DFT results

With DFT-PBEsol, we obtain for the (101) surface of YSc4Pd5 (P4/mmm) (9.8 Å film) a DOS within ~0.2 eV of EF of 0.671 states/eV per atom. Calculations on an arsenic atom occupying a selenium lattice site (As_Se) (site 2 of 2) in a sheet of ordered PtS₀.₅Se₁.₅ (1 out of 12) with mTASK (remark: doubtful) yield a workfunction of 5.5 eV. With DFT-PBEsol, we obtain for Lu₂TiO₅ (001) (Cmcm) (5.1 Å thick film) a CBM depth below vacuum of 1.7 eV. With DFT-PBEsol, we obtain for Y₂AsTe (C2/m) a DOS within ~0.4 eV of EF of 0.365 states/eV per atom. Calculations on Al₅P₂AsSb₂ (R3m) with DFT (r2SCAN) yield a directionally averaged hole effective mass (harmonic mean) of 0.295 mₑ. With hybrid DFT (HSE06), we obtain for the (110) surface of IrNi5Zn4 (P4/mmm) (7.4 Å film) a DOS within ~0.2 eV of EF of 0.397 states/eV per atom. Calculations on CaZn₂Al₂ (Cmme) with DFT (r2SCAN) yield a DOS within ~0.4 eV of EF of 0.323 states/eV per atom. With r2SCAN+D4, we obtain for LuBiO₄ (010) (C2/c) (5.5 Å thick film) a calculated minimum direct energy gap of 1.599 eV. With SOGGA, we obtain for a neutral hydrogen interstitial defect (Hᵢ) in LaRhGa (P4/nmm) (calculated in a cell of 24 atoms) a DOS within ~0.4 eV of EF of 0.672 states/eV per atom. With r2SCAN+rVV10, we obtain for an iron atom occupying a germanium lattice site (Fe_Ge) (site 2 of 2) in ordered Sn₀.₂₅Ge₀.₇₅O₂ (C2/m) (1 out of 9) a total spin moment ms of the cell of 4 μ_B and a largest local spin magnetic moment μ_spin of 3.237 μ_B. With HISS, we obtain for Ta substituting for Hf (next to 9 Hf, 1 Mo and 4 Pd) in Hf4MoPd (P4/mmm) (1 in 16) a DOS within ~0.4 eV of EF of 0.914 states/eV per atom. Calculations on Sr₃Al₂Sn₄ (C2/m) with MACE-MPA-0 (machine-learned potential) yield an arithmetic mean of the Voigt and Reuss shear moduli of 17.85 GPa, an isotropic Young's modulus in the Voigt–Reuss–Hill (VRH) scheme of 46.08 GPa, a Poisson's ratio νH in the Hill approximation of 0.291, a longitudinal wave speed cL in a polycrystal of 3.516 km s⁻¹, a speed of sound (shear waves, polycrystal) of 1.910 km s⁻¹ and a θD from the mean sound velocity of 204.5 K.